DFT results

Within r²SCAN+rVV10, As1 Ge1 P1 Si1 [P3m1] (at 600 K) is found to have a lattice thermal conductivity along the a axis within a single 100 nm grain of 14 W/(m·K), a b-axis lattice thermal conductivity of a single 100 nm grain of 14 W/(m·K) and a κL along c in a single 100 nm grain of 0.72 W/(m·K). Within r²SCAN+U, As1 Mg1 Mn1 O6 [P-31c] is found to have an rms vibrational amplitude of magnesium along a single axis at T = 298 K of 0.079 angstrom, an rms vibrational amplitude of manganese along a single axis at T = 298 K of 0.062 angstrom, an rms vibrational amplitude of arsenic along a single axis at T = 298 K of 0.064 angstrom and an rms vibrational amplitude of oxygen along a single axis at T = 298 K of 0.075 angstrom. Within HSE06 + spin-orbit coupling, the tantalum sulfide TaS3 [P21/m] is found to have an intrinsic S at T = 300 K (DOS scattering model) of -744 μV K⁻¹, an intrinsic S at T = 600 K (DOS scattering model) of -394 μV K⁻¹ and an intrinsic S at T = 900 K (DOS scattering model) of -276 μV K⁻¹. the bismuth indium sulfide Bi2InS4 [Pbam] was studied in r²SCAN+rVV10, where its atomic volume equals 24.1 Å³/atom. Within r²SCAN, Ag1 Cu1 O4 Sb1 [Imma] is found to have a centroid of the phonon DOS of 328 cm^-1, a TD derived from the average phonon frequency of 629 K, a width of the largest phonon bandgap of 0 cm^-1, a vibrational energy at 0 K of 61.0 meV/atom and a cV(298 K) of 0.385 J/(g K). Within r²SCAN, F2 Na1 O2 V1 [P21] (at 300 K) is found to have a κL,a of 2.0 W/(m·K), a LTC along the b-axis of 4.0 W/(m·K) and a LTC along the c-axis of 1.6 W/(m·K). Within r²SCAN, Ge1 Na2 O4 Zn1 [Pc] is found to have an average self-force constant of Na of 66 N/m, an average self-force constant of Zn of 184 N/m, an average self-force constant of Ge of 587 N/m and an average self-force constant of O of 234 N/m. the yttrium copper fluoride YCu2F6 [C2/m] was studied in r²SCAN (remark: may be too low, without LO-TO splitting), where its maximum phonon frequency equals 492 cm^-1.